Computed values

[r²SCAN shifted to the HSE06 gap] LiAc₄AuO₈ in Cmmm: refractive index at 589 nm (along a) = 2.14, refractive index at 589 nm (along b) = 1.99, refractive index at 589 nm (along c) = 2.14
[r²SCAN+rVV10 shifted to the HSE06 gap] C₁₄H₁₃N₃O₂ in P-1: refractive index at 589 nm (at 38° from a) = 1.65, refractive index at 589 nm (at 38° from b) = 1.80, refractive index at 589 nm (at 29° from c) = 1.88
[r²SCAN shifted to the HSE06 gap] KGdW2O8 in C2/c: refractive index at 589 nm (at 61° from c) = 2.08, refractive index at 589 nm (at 20° from a) = 2.12, refractive index at 589 nm (along b) = 2.12; vs measured: refractive index 2.02 (at 800 nm)
[r²SCAN+U shifted to the HSE06 gap] Mg₃FeCr₈O₁₆ in P1: refractive index at 589 nm (at 45° from b) = 2.12, refractive index at 589 nm (at 31° from c) = 2.14, refractive index at 589 nm (along a) = 2.14